First-principles data

| crystal | system | method | remark | result |
|---|---|---|---|---|
| non-crystalline InGaZnO$_{4}$ | metal with a share of the trapped electrons at an O vacancy holding one H (charge -1; with two electrons trapped on metals) | r2SCAN ΔSCF | not checked against measurements; a learned potential made the glass; most sites may ionize in a larger cell; some sites aren't minima in HSE06; some sites include a lasting rearrangement of the glass; most sites are probably less stable than at charge +1 | scatter (1σ) of the core-level In 3d binding-energy shift (over 50 sites where that is In) 0.32 eV |
| In-Ga-Zn oxide (amorphous, 2:1:2 metal atomic ratio) | metal atom (of those within 4 Å) whose 1s level changes most at interstitial H (charge +1) | LAK ΔSCF on r2SCAN geometries | not checked against measurements; a learned potential made the glass; some sites include a lasting rearrangement of the glass | scatter (1σ) of the core-level In 3d binding-energy shift (over 12 sites where that is In) 0.24 eV |